Calculated properties

rev-vdW-DF2 gives the band of the skeletal bend at Mo bonded to C, Cl and two O (mixed with the Mo-Cl stretch of Cl bonded to Mo; one mode per cell) at the reacting site after the step C-H* + MoO2Cl2 → C-MoO2Cl* + HCl on diamond C(111):H surface (one H per top-layer C) (cell covering 0.9 square nanometres) (remark: the product may have lower forms; less sure, as it couples to atoms that were held) a harmonic normal-mode frequency of 342 1/cm. r2SCAN+rVV10 gives the band of the Hf-N stretch of N bonded to two C and Hf (mixed with the skeletal bend at CH2 bonded to C and N; the 3rd highest in wavenumber of 3 such; one mode per cell) at the reacting site after the step O-H* + Hf(NEtMe)4 → O-Hf(NEtMe)3* + HNEtMe on (2×1)-reconstructed Ge(100) surface with each dimer capped by one OH and one H and all OH on the same side of the row (cell covering 1.3 square nanometres) (remark: the product may have lower forms) a harmonic normal-mode frequency of 406 1/cm and a ν̃_harm with H replaced by ²H of 359 1/cm. rev-vdW-DF2 predicts that the band of the N-H stretch of hydrogen-bonded NH bonded to Hf and Si (one mode per cell) at the reacting site after the step N-H* + HfCp(NMe2)3 → N-Hf(C5H5)(NMe2)2* + HNMe2 on β-Si3N4(0001) with NH2 and NH coverages of 6.0 and 6.0 nm⁻² (cell covering 1.5 square nanometres) (remark: such values missed their lab check in r2SCAN+rVV10; the product may have lower forms) has a harmonic normal-mode frequency of 3228 1/cm. PBEsol gives the band of the symmetric Sn-H stretch of SnH3 bonded to Ge (one mode per cell) at the reacting site after the step SnH4(g) → SnH3* + H* (at the two atoms of one dimer (bare Ge and bare Ge)) on (2×1) Si(001) with H termination everywhere else (cell covering 2.4 square nanometres) (remark: the product may have lower forms) a harmonic normal-mode frequency of 1852 1/cm. r2SCAN+rVV10 gives the band of the rock of CH3 bonded to Si (mixed with the antisymmetric Si-C stretch of CH3 bonded to Si; the 2nd highest in wavenumber of 3 such; 2 modes per cell) at the reacting site after the step O-H* + SiMe3(NMe2) → O-SiMe3* + HNMe2 on (001) facet of monoclinic HfO2 hydroxylated to 7.6 bridging OH sites per nm² (cell covering 1.1 square nanometres) (remark: such values missed their lab check in r2SCAN+rVV10; the product may have lower forms) a harmonic band position averaged over modes with intensities as weights of 763 1/cm and a ν̃_harm with H replaced by ²H of 621 1/cm. rev-vdW-DF2 gives the band of the O-H stretch of OH bonded to Si (3 modes per cell) at the reacting site before the step O-H* + HfCl4 → O-HfCl3* + HCl on α-cristobalite SiO2(101) with 4.9 single silanols per nm² (1.6 nm² cell) (remark: such values missed their lab check in r2SCAN+rVV10) a harmonic band position averaged over modes with intensities as weights of 3622 1/cm. rev-vdW-DF2 predicts that the band of the wag of NH2 bonded to N and Ru (one mode per cell) at the reacting site after the step N2H4 → NHNH2* + H* (N2H4 dissociates at a bond to H) on bare Ru(0001) (1.0 nm² cell) (remark: such values missed their lab check in r2SCAN+rVV10; the product may have lower forms) has a harmonic normal-mode frequency of 1030 1/cm. RPBE at r2SCAN's lattice gives a pair made of a Sn-on-Zn substitution and a H interstitial defect in ZnO (charge +1, Cs symmetry, local vibrational mode: the 3rd highest of 4, a bend or wag of H across its bond to O) a mode frequency (harmonic) of 818 1/cm. RPBE at r2SCAN's lattice predicts that a pair made of a Mg-on-Si substitution and a H interstitial defect in 4H-SiC (4H polytype, charge -1, Cs symmetry, local vibrational mode: the 2nd highest of 3, a bend or wag of H across its bond to C) has a mode frequency (harmonic) of 1329 1/cm. ωB97X-D3(BJ) gives gaseous CoOBr2⁺ (quintet, rearranged, cation of: dibromooxocobalt) a harmonic frequency ω_1 (of 6 modes, lowest first) of 26 1/cm, a harmonic frequency ω_2 (of 6 modes, lowest first) of 80 1/cm, a harmonic frequency ω_3 (of 6 modes, lowest first) of 106 1/cm, a harmonic frequency ω_4 (of 6 modes, lowest first) of 265 1/cm, a harmonic frequency ω_5 (of 6 modes, lowest first) of 423 1/cm and a harmonic frequency ω_6 (of 6 modes, lowest first) of 829 1/cm. ωB97X-D3(BJ) predicts that gaseous TaO2I⁺ (doublet, cation of: iododioxotantalum) has a harmonic frequency ω_1 (of 6 modes, lowest first) of 98 1/cm, a harmonic frequency ω_2 (of 6 modes, lowest first) of 139 1/cm, a harmonic frequency ω_3 (of 6 modes, lowest first) of 197 1/cm, a harmonic frequency ω_4 (of 6 modes, lowest first) of 350 1/cm, a harmonic frequency ω_5 (of 6 modes, lowest first) of 944 1/cm and a harmonic frequency ω_6 (of 6 modes, lowest first) of 1063 1/cm. PBEsol predicts that the band of the Ga-O stretch of OH bonded to Ga (one mode per cell) at the reacting site after the step H2O(g) → OH* + H* (at two bonded surface atoms (bare Ga and bare N)) on clean GaN(10-10) (cell covering 1.3 square nanometres) (remark: the product may have lower forms) has a harmonic normal-mode frequency of 646 1/cm. ωB97X-D3(BJ) gives gaseous YCl3⁺ (doublet, cation of: yttrium trichloride) a harmonic frequency ω_1 (of 6 modes, lowest first) of 65 1/cm, a harmonic frequency ω_2 (of 6 modes, lowest first) of 66 1/cm, a harmonic frequency ω_3 (of 6 modes, lowest first) of 213 1/cm, a harmonic frequency ω_4 (of 6 modes, lowest first) of 263 1/cm, a harmonic frequency ω_5 (of 6 modes, lowest first) of 369 1/cm and a harmonic frequency ω_6 (of 6 modes, lowest first) of 437 1/cm. r2SCAN+rVV10 predicts that the band of the antisymmetric N-H stretch of weakly hydrogen-bonded NH2 bonded to Al and Mo (one mode per cell) at the reacting site after the step N-H* + MoO2Cl2 → N-MoO2Cl* + HCl on saturated AlN(10-10) with one Al–NH2 bond per topmost Al and one N–H bond per topmost N (cell covering 0.9 square nanometres) (remark: the product may have lower forms) has a harmonic normal-mode frequency of 3462 1/cm and a ν̃_harm with H replaced by ²H of 2544 1/cm. ωB97X-D3(BJ) predicts that gaseous PbI2 (name: lead diiodide) has a harmonic frequency ω_1 (of 3 modes, lowest first) of 52 1/cm, a harmonic frequency ω_2 (of 3 modes, lowest first) of 183 1/cm and a harmonic frequency ω_3 (of 3 modes, lowest first) of 189 1/cm. PBEsol at r2SCAN's lattice predicts that a C interstitial defect in baddeleyite (ZrO2) (charge +2, C1 symmetry, local vibrational mode: the 2nd highest of 3, an asymmetric O-C-O stretch) (remark: its lab check passed, but had no case like this) has a mode frequency (harmonic) of 1171 1/cm. ωB97X-D3(BJ) predicts that gaseous TeHBr (name: bromohydridotellurium) has a harmonic frequency ω_1 (of 3 modes, lowest first) of 282 1/cm, a harmonic frequency ω_2 (of 3 modes, lowest first) of 664 1/cm and a harmonic frequency ω_3 (of 3 modes, lowest first) of 2200 1/cm. r2SCAN+rVV10 gives the band of the bend of OH bonded to two Al (the 3rd highest in wavenumber of 4 such; 2 modes per cell) at the reacting site before the step O-H* + O-MoF5* → (O)2MoF4* + HF (earlier: MoF6 binds at O-H and loses F as HF) on hydroxylated α-Al2O3(0001) with a bridging OH density of 15.3 nm⁻² (cell covering 1.4 square nanometres) (remark: such values missed their lab check in r2SCAN+rVV10; less sure, as it couples to atoms that were held) a harmonic band position averaged over modes with intensities as weights of 794 1/cm. PBEsol predicts that the band of the symmetric C-H stretch of CH3 bonded to N (6 modes per cell) at the reacting site after the step Si-H* + Hf(NMe2)4 → Si-Hf(NMe2)3* + HNMe2 on Si0.5Ge0.5(100)-(2×1), with one H on each dimer atom (1.2 nm² cell) (remark: one random arrangement of the alloy; the product may have lower forms) has a harmonic band position averaged over modes with intensities as weights of 2867 1/cm. r2SCAN gives a pair made of a vacancy on the As sublattice and a H interstitial defect in AlAs (charge -2, Cs symmetry, local vibrational mode: the 2nd highest of 4, a bend or wag of H across its bonds to Al and Al) (remark: less sure, as it changed much in a smaller cell) a mode frequency (harmonic) of 457 1/cm. ωB97X-D3(BJ) predicts that gaseous BF2Cl⁺ (doublet, cation of: chlorodifluoroborane) has a harmonic frequency ω_1 (of 6 modes, lowest first) of 218 1/cm, a harmonic frequency ω_2 (of 6 modes, lowest first) of 337 1/cm, a harmonic frequency ω_3 (of 6 modes, lowest first) of 534 1/cm, a harmonic frequency ω_4 (of 6 modes, lowest first) of 557 1/cm, a harmonic frequency ω_5 (of 6 modes, lowest first) of 1134 1/cm and a harmonic frequency ω_6 (of 6 modes, lowest first) of 1705 1/cm. r2SCAN+rVV10 gives the band of the in-plane vibration of H bonded to three W (mixed with the up-and-down vibration of H bonded to three W; the higher in wavenumber of 2 such; 2 modes per cell) at the reacting site after the step H2 → H* + H* (H2 dissociates at a bond to H) on clean W(110) (cell covering 1.1 square nanometres) (remark: such values missed their lab check in r2SCAN+rVV10; the product may have lower forms) a harmonic band position averaged over modes with intensities as weights of 840 1/cm and a ν̃_harm with H replaced by ²H of 594 1/cm.